DFT results

1. (100) CoAl$_6$ surface (I4/mmm), 5.6 Å thick film: optB88-vdW workfunction 4.05 eV
2. Mo3WSi8 (Immm), (010) surface, 3.9 Å film: r²SCAN+rVV10 (remark: doubtful: it includes the strain energy of another functional's geometry) surface energy 2.75 J m-2
3. LaSbTe (P4/nmm), neutral La vacancy (V$_{\mathrm{La}}$), calculated in a cell of 24 atoms: AM05 (remark: doubtful) DOS near E$_F$ (about ±0.4 eV) 0.476 states/eV per atom
4. TiW$_2$CN$_2$ (P$\bar{6}$m2), neutral C antisite on the N site (C$_{\mathrm{N}}$), 24-atom cell, μ$_i$ = μ$_i$(pure element): GGA-PBEsol ΔE$_f$ 1.71 eV
5. Mo$_2$SSe$_3$ (P3m1), S-site P (P$_{\mathrm{S}}$), 1/4 substitution: r²SCAN+D3(BJ) lattice parameter a 3.283 angstrom, unit-cell edge length c 12.63 angstrom, ⟨d⟩ from the doped site to its 3 NNs 2.407 angstrom, relative change in mean atomic volume -0.758 %
6. W$_2$S$_3$Se (P3m1), at a (0001) biaxial strain of +1%: HSE computed largest E$_g$ near the Fermi energy 1.356 eV, computed energy separation between the highest filled and lowest empty states 1.356 eV
7. (100) LiAgSe surface (P2$_1$), 8.2 Å thick film: vdW-DF-cx electron affinity 3.36 eV
8. PtSeTe (P-3m1), (10-10) surface, 17.0 Å film: GGA-PBEsol workfunction 5.18 eV
9. r-boron nitride (R3m), ultrathin sheet, 1 ML: MS2 harmonic mean of the directional hole effective masses 0.650 m_e
10. Ni3Fe, (111) film, about 8 Å thick, with Pd for the outermost Ni: GGA-PBE largest single-site spin moment (m$_{max}$) 3.041 Bohr magnetons
11. HfSiO4 (I41/amd), neutral Si vacancy, 36-atom cell, from the pure elements: GGA-PBE ΔE$_f$ 14.79 eV
12. Ga$_2$SeS (P$\bar{3}$m1), ultrathin sheet, 3-layer stack: HSE06@PBE computed band gap 2.33 eV